Crystal	Case	Method	Remark	Result
a-GaZnO (Ga:Zn = 5:1)	O atom (bonded to 2 Ga and 1 Zn; 2.49 Å from the defect) at an O vacancy holding one H (charge -1; as H on metal; the missing O was bonded to 3 Ga; nearest metals Ga at 1.5 Å, Ga at 1.5 Å, Ga at 1.8 Å, Ga at 3.3 Å and Ga at 3.5 Å)	r2SCAN	such values missed their lab check; a learned potential made the glass; metals trap two of the electrons	¹⁷O quadrupole coupling constant (C_Q) 6.06 MHz; quadrupolar asymmetry parameter ηQ 0.56
amorphous phase of In-Ga-Zn-O with 1:2:1 cation stoichiometry	O atom (bonded to 1 In and 2 Ga; 3.88 Å from the defect) at an O vacancy holding two H (charge 0; as two H on metals; the missing O was bonded to 1 In, 1 Ga and 1 Zn; nearest metals Zn at 1.8 Å, Ga at 2.1 Å, In at 2.6 Å, Ga at 3.1 Å and Ga at 3.2 Å)	LAK on r²SCAN geometries	such values missed their lab check; a learned potential made the glass	¹⁷O quadrupole coupling constant (C_Q) 5.14 MHz
amorphous In-Ga-Zn oxide (In:Ga:Zn = 2:1:2)	O atom (bonded to 1 In and 2 Zn at 1.94 to 2.07 Å), defect-free, quenched sample 5	HSE06 on r²SCAN geometries	such values missed their lab check; a learned potential made the glass	¹⁷O quadrupole coupling constant (C_Q) -2.17 MHz
amorphous phase of In-Ga-Zn-O with 1:4:1 cation stoichiometry	O atom (bonded to 3 Ga; 3.69 Å from the defect) at an O vacancy holding two H (charge +2; as one H on metal and a hydroxyl; the missing O was bonded to 3 Ga and 1 Zn; nearest metals Ga at 1.8 Å, Ga at 2.0 Å, Ga at 2.4 Å, Zn at 2.7 Å and Ga at 3.5 Å)	r2SCAN	such values missed their lab check; a learned potential made the glass	¹⁷O quadrupole coupling constant (C_Q) 5.36 MHz; quadrupolar asymmetry parameter ηQ 0.52
amorphous phase of In-Ga-Zn-O with 2:3:1 cation stoichiometry	O atom (bonded to 2 Ga and 1 Zn at 1.80 to 2.37 Å), defect-free, quenched sample 3	r2SCAN	such values missed their lab check; a learned potential made the glass; the sign means little, as η is near 1	¹⁷O quadrupole coupling constant (C_Q) -3.56 MHz; quadrupolar asymmetry parameter ηQ 0.91
amorphous phase of In-Ga-Zn-O with 3:1:1 cation stoichiometry	O atom (bonded to 2 In and 1 Ga; 2.84 Å from the defect) at an O vacancy (charge 0; the missing O was bonded to 2 In and 1 Ga; nearest metals In at 1.4 Å, Ga at 1.8 Å, In at 2.9 Å, In at 3.3 Å and Zn at 3.5 Å)	LAK on r²SCAN geometries	such values missed their lab check; a learned potential made the glass; includes a lasting rearrangement of the glass	¹⁷O quadrupole coupling constant (C_Q) 5.65 MHz
amorphous phase of In-Ga-Zn-O with 1:3:6 cation stoichiometry	O atom (bonded to 1 Ga and 2 Zn at 1.81 to 1.97 Å) (the higher in coupling of 2 such), defect-free, quenched sample 8	r2SCAN	such values missed their lab check; a learned potential made the glass	¹⁷O quadrupole coupling constant (C_Q) 4.60 MHz; quadrupolar asymmetry parameter ηQ 0.23
amorphous Ga-Zn oxide (Ga:Zn = 1:5)	O atom (bonded to 1 Ga and 2 Zn at 1.87 to 2.00 Å), defect-free, quenched sample 5	r2SCAN	such values missed their lab check; a learned potential made the glass	¹⁷O quadrupole coupling constant (C_Q) 5.04 MHz; quadrupolar asymmetry parameter ηQ 0.31
a-GaZnO (Ga:Zn = 1:2)	O atom (bonded to 4 Zn; 3.02 Å from the defect) at an O vacancy with one H 3.9 Å away (charge -1; as H on metal; the missing O was bonded to 4 Zn; the metals nearest to the vacant site are Zn at 1.6 Å, Zn at 1.8 Å, Zn at 1.9 Å, Zn at 2.1 Å and Zn at 2.9 Å)	r2SCAN	such values missed their lab check; a learned potential made the glass; it may ionize in a larger cell; metals trap two of the electrons, and in HSE06 such forms are almost never as stable as charge +1; the sign means little, as η is near 1	¹⁷O quadrupole coupling constant (C_Q) -2.44 MHz; quadrupolar asymmetry parameter ηQ 0.90
a-InGaO (In:Ga = 1:2)	O atom (bonded to 3 Ga; 3.67 Å from the defect) at an O vacancy holding one H (charge +1; as H on metal; the missing O was bonded to 1 In and 3 Ga; nearest metals Ga at 1.9 Å, Ga at 1.9 Å, Ga at 2.2 Å, In at 2.3 Å and Ga at 3.4 Å)	LAK on r²SCAN geometries	such values missed their lab check; a learned potential made the glass	¹⁷O quadrupole coupling constant (C_Q) 4.19 MHz
amorphous phase of In-Ga-Zn-O with 1:1:2 cation stoichiometry	O atom (bonded to 1 In, 1 Ga and 1 Zn; 2.99 Å from the defect) at an O vacancy holding two H (charge +2; as one H on metal and a hydroxyl; the missing O was bonded to 1 In, 1 Ga and 2 Zn; nearest metals Zn at 2.0 Å, Zn at 2.0 Å, In at 2.2 Å, Ga at 2.4 Å and Zn at 3.4 Å)	r2SCAN	such values missed their lab check; a learned potential made the glass	¹⁷O quadrupole coupling constant (C_Q) 5.87 MHz; quadrupolar asymmetry parameter ηQ 0.50
amorphous phase of In-Ga-Zn-O with 3:2:1 cation stoichiometry	O atom (bonded to 2 In and 1 Ga; 2.63 Å from the defect) at an O vacancy holding two H (charge +2; as one H on metal and a hydroxyl; the missing O was bonded to 3 In and 1 Ga; nearest metals In at 2.1 Å, In at 2.2 Å, Ga at 2.4 Å, In at 2.4 Å and Ga at 3.7 Å)	HSE06 on r²SCAN geometries	such values missed their lab check; a learned potential made the glass	¹⁷O quadrupole coupling constant (C_Q) 5.31 MHz